amorphous HfO2 bearing 6.7 OH groups per square nanometer, I atom (bonded to C, and to Hf of the surface) of intact adsorbed EtI, surface concentration Γ = 0.84 nm⁻² by r2SCAN+rVV10 (remark: one small patch, and a learned potential made the glass) -> iodine–carbon bond length 2.18 Å, I–Hf bond length to the surface 3.52 Å, vertical distance above the highest heavy atom of the adsorbate-free surface -0.8 Å